DFT results

At the ωB97M-V/SMD//B3LYP-D4 level, the cleavage of the Si–O bond by aqueous OH⁻ in the SiF3-OSi(OH)F2 cluster model of SiO2 (3 further explicit waters, etchant at 1 mol/L, associative path) (remark: this method missed its lab check) shows a Gibbs energy of the reactant complex relative to the separated reactants (25 °C) of -47.2 kJ/mol, a Gibbs energy of the first intermediate relative to the separated reactants (adduct, 25 °C) of -57.2 kJ/mol, a Gibbs energy of the second transition state relative to the separated reactants (3 H transfers, 25 °C) of -53.8 kJ/mol, a Gibbs energy of the second intermediate relative to the separated reactants (adduct, 25 °C) of -103.2 kJ/mol, a Gibbs energy of the third transition state relative to the separated reactants (Si-O forms, 25 °C) of -73.5 kJ/mol and a Gibbs energy of the third intermediate relative to the separated reactants (adduct, 25 °C) of -79.3 kJ/mol.
According to ωB97M-V/SMD//B3LYP-D4, the aqueous cleavage of the Sn-O bond of Sn(OH)3-OZn(OH)(H2O)2 (a cluster model of an oxide of In, Ga, Zn or Sn, such as IGZO or ITO) by H2O2 (keeping its O-O bond) (3 further explicit waters, etchant at 1 mol/L, a path on which the metal first binds the new group) (remark: this method missed its lab check; includes the metal's uptake of water; the metal may hold too few waters; forms with a further bridge, which can be much lower, were left out) has a Gibbs energy of the reactant complex relative to the separated reactants (25 °C) of -86.6 kJ/mol, a Gibbs energy of the first transition state relative to the separated reactants (Sn-O forms and H transfer, 25 °C) of -56.6 kJ/mol, a Gibbs energy of the first intermediate relative to the separated reactants (with the bond whole and a new group other than water on the metal, 25 °C) of -103.1 kJ/mol, a Gibbs energy of the second transition state relative to the separated reactants (2 H transfers, 25 °C) of -41.4 kJ/mol, a Gibbs energy of the second intermediate relative to the separated reactants (with the bond whole and a new group other than water on the metal, 25 °C) of -49.5 kJ/mol and a Gibbs energy of the third transition state relative to the separated reactants (Sn-O breaks, 25 °C) of -43.1 kJ/mol.
According to LC-ωPBE-D3(BJ)/SMD//B3LYP-D4, the reaction of the F⁻ anion with Si(CH3)3–NHSiH3 (model compound for SiCN) that cleaves the Si–N linkage in water (3 further explicit waters, etchant at 1 mol/L, direct path with no adduct) (remark: this method missed its lab check) has a Gibbs energy of the reactant complex relative to the separated reactants (25 °C) of 35.9 kJ/mol, a Gibbs energy of the transition state relative to the separated reactants (Si-F forms, Si-N breaks and H transfer, 25 °C) of 110.2 kJ/mol and a Gibbs energy of the product complex relative to the separated reactants (25 °C) of 71.4 kJ/mol.
At the ωB97M-V/SMD//B3LYP-D4 level, the aqueous-phase hydrolysis of the Sc-O linkage by water in the Sc(OH)F(H2O)-OSc(OH)2(H2O) cluster representing Sc2O3 (3 further explicit waters, in pure water, hydrolysis) (remark: this method missed its lab check; includes the metal's uptake of water; the metal may hold too few waters; forms with a further bridge, which can be much lower, were left out) shows a Gibbs energy of the reactant complex relative to the separated reactants (25 °C) of -54.2 kJ/mol, a Gibbs energy of the transition state relative to the separated reactants (Sc-O breaks, 25 °C) of -6.7 kJ/mol and a Gibbs energy of the product complex relative to the separated reactants (25 °C) of -37.4 kJ/mol.
At the PBE0-D3(BJ)/SMD//B3LYP-D4 level, aqueous Si-O scission with the HF/H3O⁺ pair as the etchant (Si(OH)2F-OSi(OH)3 cluster for SiO2) (3 further explicit waters, etchant at 1 mol/L, its parts already together, associative path) (remark: this method missed its lab check) shows a Gibbs energy of the reactant complex relative to the separated reactants (25 °C) of 17.6 kJ/mol, a Gibbs energy of the first transition state relative to the separated reactants (Si-F forms and H transfer, 25 °C) of 39.0 kJ/mol, a Gibbs energy of the first intermediate relative to the separated reactants (adduct, 25 °C) of 30.0 kJ/mol, a Gibbs energy of the second transition state relative to the separated reactants (H transfer, 25 °C) of 32.3 kJ/mol, a Gibbs energy of the second intermediate relative to the separated reactants (adduct, 25 °C) of 31.9 kJ/mol and a Gibbs energy of the third transition state relative to the separated reactants (Si-O breaks, 25 °C) of 39.6 kJ/mol.
At the r2SCAN-D4/SMD//B3LYP-D4 level, the oxidation of the Si–Ge bond in the SiGe cluster model Si(GeH3)F2-GeH3 by HO2⁻ in water (3 further explicit waters, etchant at 1 mol/L, multistep oxidation) (remark: this method missed its lab check) shows a Gibbs energy of the reactant complex relative to the separated reactants (25 °C) of 22.9 kJ/mol, a Gibbs energy of the intermediate relative to the separated reactants (adduct, 25 °C) of -46.0 kJ/mol, a Gibbs energy of the second transition state relative to the separated reactants (Ge-O forms, Si-Ge breaks, O-O breaks and H transfer, 25 °C) of -56.1 kJ/mol and a Gibbs energy of the product complex relative to the separated reactants (25 °C) of -503.3 kJ/mol.
According to PBE0-D3(BJ)/SMD//B3LYP-D4, Si–O bond cleavage in Si(OH)3-OPO(OH)2 (a cluster model of phosphosilicate glass) by OH⁻ in aqueous solution (3 further explicit waters, etchant at 1 mol/L, associative path) (remark: this method missed its lab check) has a Gibbs energy of the reactant complex relative to the separated reactants (25 °C) of -98.1 kJ/mol, a Gibbs energy of the first transition state relative to the separated reactants (Si-O forms and H transfer, 25 °C) of -49.3 kJ/mol, a Gibbs energy of the intermediate relative to the separated reactants (adduct, 25 °C) of -52.2 kJ/mol, a Gibbs energy of the second transition state relative to the separated reactants (Si-O breaks, 25 °C) of -48.4 kJ/mol and a Gibbs energy of the product complex relative to the separated reactants (25 °C) of -90.5 kJ/mol.
At the ωB97M-V/SMD//B3LYP-D4 level, the aqueous-phase oxidation of Si(GeH3)F2-GeH3 (a model cluster for SiGe) with H2O2 at the Si-Ge bond (3 further explicit waters, etchant at 1 mol/L, multistep oxidation) (remark: this method missed its lab check) shows a Gibbs energy of the reactant complex relative to the separated reactants (25 °C) of 27.5 kJ/mol, a Gibbs energy of the first transition state relative to the separated reactants (Si-O forms and H transfer, 25 °C) of 41.2 kJ/mol, a Gibbs energy of the intermediate relative to the separated reactants (adduct, 25 °C) of 37.9 kJ/mol, a Gibbs energy of the second transition state relative to the separated reactants (Ge-O forms, Si-Ge breaks, O-O breaks and 2 H transfers, 25 °C) of 76.2 kJ/mol and a Gibbs energy of the product complex relative to the separated reactants (25 °C) of -451.0 kJ/mol.